DFT results

trigonal LiBa3Ru2O9 (No. 164), neutral V_{Ba} center (site 2 of 2), 30-site supercell; PBEsol+DMFT; largest persistent d-electron local moment in the paramagnet 1.492 μB; largest unscreened (instantaneous) d-shell local moment 2.135 μB